{"formula": "orthorhombic Zr2RuSi2", "sg": "Immm", "case": "+0.5% uniaxial strain along [001]", "xc": "r2SCAN+SOC", "electronic DOS in a window of about ±0.2 eV centered on the Fermi energy [states/eV per atom]": 0.517, "strain energy [meV/atom]": 0.377, "uniaxial normal stress (compression negative) [GPa]": 1.421}
{"formula": "monoclinic CuCdInS3", "sg": "Cm", "xc": "HSE06", "computed direct gap Eg,dir [eV]": 1.133, "orientationally averaged effective hole mass (harmonic average) [mₑ]": 0.443}
{"formula": "tetragonal Sc4Mo4Sn3Ge", "sg": "I4mm", "xc": "r²SCAN", "ΔEf [eV per atom]": -0.34}
{"formula": "orthorhombic Sc3Pt2Ga", "sg": "Immm", "xc": "r²SCAN", "volume per atom [Å3/atom]": 18.7}
{"formula": "triclinic MgCu2SiS2TeSe", "sg": "P1", "xc": "WC", "formation energy referenced to the C2 phases of MgCu2SiS2Se2 and MgCu2SiS2Te2 [meV/atom]": 5.688}
{"formula": "orthorhombic Ga3AlPAs3", "sg": "Pmm2", "case": "+1.5% uniaxial strain along [010]", "xc": "HSE06", "computed direct gap Eg,dir [eV]": 1.761}
{"formula": "orthorhombic Ni3S", "sg": "Cmcm", "case": "on the lattice of Pd3S", "xc": "r²SCAN", "electronic DOS in a window of about ±0.2 eV centered on the Fermi energy [states/eV per atom]": 1.506}
{"formula": "orthorhombic MgBe4S2Se3", "sg": "Imm2", "xc": "r²SCAN", "remark": "doubtful", "orientationally averaged effective hole mass (harmonic average) [mₑ]": 0.651}